Compound & Symmetry & Case & Method & Result \\
\hline
NaLiAl$_{2}$O$_{4}$ & No. 7 & under biaxial strain of +2% in the (100) plane & DFT-PBE & energy relative to the unstrained cell 1.998 meV/atom; mean in-plane stress, positive in tension 1.381 GPa \\
ZrTiWSi6 & P2 & +0.75% biaxial strain in the (001) plane & PET-OMAD-S (machine-learned potential) & energy relative to the unstrained cell 1.743 meV/atom; mean in-plane stress, positive in tension 2.598 GPa \\
LuScSi$_{2}$O$_{7}$ & No. 5 & under biaxial strain of +0.8% in the (010) plane & DFT-PBE & energy relative to the unstrained cell 1.259 meV/atom; mean in-plane stress, positive in tension 2.063 GPa \\
Ba$_{2}$Cu$_{2}$PSb & No. 187 & +3% (0001) biaxial strain, out-of-plane dimension fixed & DFT-PBEsol & energy relative to the unstrained cell 18.59 meV/atom; mean in-plane stress, positive in tension 3.676 GPa \\
Hf2ZrTiO8 & P-42m & +2.4% biaxial strain in the (001) plane & MACE-MPA-0 (machine-learned potential) & energy relative to the unstrained cell 16.34 meV/atom; mean in-plane stress, positive in tension 9.546 GPa \\
HfO$_{2}$ (hafnia) & No. 137 & under biaxial strain of -3% in the (110) plane & DFT-PBE & energy relative to the unstrained cell 29.00 meV/atom; mean in-plane stress, positive in tension -14.51 GPa \\
Sn$_{2}$Ge$_{3}$Te$_{5}$ & No. 8 & under biaxial strain of +1.6% in the (001) plane & PET-MAD-S 1.6 (machine-learned potential) & energy relative to the unstrained cell 1.944 meV/atom; mean in-plane stress, positive in tension -0.090 GPa \\
BaNiF$_{4}$ (barium nickel fluoride) & No. 36 & +1.5% uniaxial deformation along [100], cell otherwise fixed & PET-OMat-S (machine-learned potential) & energy relative to the unstrained cell 1.418 meV/atom; uniaxial stress, positive in tension 1.917 GPa \\